DFT results

According to GGA-PBEsol, Hf2ZrTaO8 [Amm2] (-1.5% uniaxial strain along [010]) has a strain energy of 1.772 meV per atom and a σ (uniaxial, tension positive) of -3.395 GPa.